First-principles data

SnPbHg6Se6Te2 in Pm by PBEsol => density 9.396 g/cm³, mean distance to the nearest neighbour 2.867 Å, lattice constant a 7.190 Å, lattice constant b 4.136 Å, lattice constant c 13.62 Å, β of the conventional cell 99.89 °
Fe2Pt in Fd-3m, #227, all spins aligned parallel by LDA (remark: doubtful) => spin polarisation near the Fermi level 0.59 %
Co3Ag2Cu in C2/m by r2SCAN => volume 13.4 Å³ per atom
ZrTeFI in R3m, #160 by HISS => computed band gap 1.68 eV
La3PbN2 in I4/mmm, #139 by PBEsol => volume 24.0 Å³ per atom
Sb4N6S in Pnnm by HSE06 => bulk modulus 44 GPa
Ag2MnSeO6 in R3, #146, lattice fixed to that of Ag2MnTeO6 by PBE0-1/3 => magnetic moment 0.30 μB per atom
B1 ZnO, uniaxial strain ∥ [111]: -1.5% by HSE06 => computed band gap 2.73 eV; vs lab value: unstrained ZnO (hexagonal, P63mc): band gap = 3.3 eV